* C34H20F4O2 (P-1), at 4.5 GPa: HISS calculated VBM–CBM gap 1.61 eV
* Pd2Se3 (R-3, no. 148), lattice parameters set to Pd2Te3 values: DFT-LDA calculated VBM–CBM gap 0.00 eV
* CaPdPO6 (P312, no. 149), ε_biax = -3.6% in the (0001) plane: HSE06 hybrid DFT calculated VBM–CBM gap 0.00 eV
* NbSn2 (P6422): WC calculated VBM–CBM gap 0.00 eV; vs observed: NbSn2 (Fddd): band gap 0 eV (a metal, no gap)
* Hf3Ti2Se9Te (P3m1, no. 156), at 3 gigapascals: DFT-LDA calculated VBM–CBM gap 0.00 eV
* Y9ZnGa2 (Cmmm, no. 65): HSE06 hybrid DFT calculated VBM–CBM gap 0.00 eV
* Na2SnF6 (P-31m, no. 162): HSE12s calculated VBM–CBM gap 8.28 eV
* C7H5F2NO (P21, no. 4): HSE06+D3(BJ) calculated VBM–CBM gap 4.88 eV
* InGa3Al2N6 (C222, no. 21), -3% biaxial strain in (001), no Poisson relaxation: r2SCAN meta-GGA calculated VBM–CBM gap 2.55 eV
* TaW4Cr4 (I4/mmm), +2% biaxial strain in the (001) plane, other dimensions held: HSE06 hybrid DFT calculated VBM–CBM gap 0.00 eV
* Na3PO4 (I-42m, no. 121), lattice parameters set to Ag3PO4 values: HSE06 hybrid DFT calculated VBM–CBM gap 5.32 eV
* K2CaBr4 (I4/mmm, no. 139): HSE06 hybrid DFT calculated VBM–CBM gap 5.11 eV